Calculated properties

HSE06 gives a Sc-on-Nb substitution in B-diniobium pentoxide (1 in 8) a theoretical widest gap near the Fermi level of 2.152 eV, a theoretical gap between filled and empty levels of 2.152 eV, a net spin moment of the cell of 2 μB and a largest spin moment on one atom of 0.810 μB. Measurements on undoped Nb2O5 (amorphous) find a band gap of 3.4 eV.
HSE06 predicts that hexagonal Ti₃Pd₂PtIn₃ [P6̄2m, No. 189] has a theoretical band gap of 0.00 eV.